Simulation summary

[HSE] Si dangling bond (backed by two Ge and one O) with Sb in place of the Si near the interface of HfO2/SiO2 on Si0.75Ge0.25(001) strained to Si, 0.4 Å into the Si0.75Ge0.25 from interface 4, the lower (001) face of Si0.75Ge0.25 against SiO2 (remark: one site in one model; not checked against measurements): passivation reaction energy (negative if exothermic) exchanging atoms with rhombohedral Sb and Si (Fermi level at mid-gap of Si0.75Ge0.25) = -0.06 eV
[HSE] substitutional Sb at a Si dangling-bond site back-bonded to three N atoms near the SiO2/Si3N4 interface, 6.8 Å into the amorphous Si3N4 from interface 1 (remark: one site in one model; not checked against measurements): passivation reaction energy (negative if exothermic) exchanging atoms with rhombohedral Sb and Si (Fermi level at mid-gap of amorphous Si3N4) = 3.18 eV
[r²SCAN] Si dangling bond (backed by two N and one O) with Sb in place of the Si near the interface of Si4O5N2 on Si(001), 1.9 Å into the amorphous Si4O5N2 from interface 1 (remark: one site in one model; not checked against measurements): passivation reaction energy (negative if exothermic) exchanging atoms with rhombohedral Sb and Si (Fermi level at mid-gap of Si) = 1.48 eV
[r²SCAN] SiO2 on Si(001), Si dangling bond (backed by three Si, a model of the Pb1 centre) with Sb in place of the Si near the interface, 0.7 Å into the Si from interface 2 (remark: one site in one model; not checked against measurements): passivation reaction energy (negative if exothermic) exchanging atoms with rhombohedral Sb and Si (Fermi level at mid-gap of Si) = -1.03 eV